Within GGA-PBEsol, GaScO3 (space group C2/m, #12) (lattice parameters set to GaAlO3 values) (remark: doubtful) is found to have a direction-averaged hole mass mh (harmonic mean) of 0.992 m_e. Within optB86b-vdW, NaLiSe2 (space group P63/mmc) (remark: doubtful) is found to have a direction-averaged hole mass mh (harmonic mean) of 0.745 m_e. Within r²SCAN+rVV10, PbSnSSe (space group Amm2) (+0.8% uniaxial strain along [100]) is found to have a direction-averaged hole mass mh (harmonic mean) of 0.167 m_e. Within DFT-LDA, CdZnSn2O6 (space group R3, #146) is found to have a direction-averaged hole mass mh (harmonic mean) of 2.722 m_e.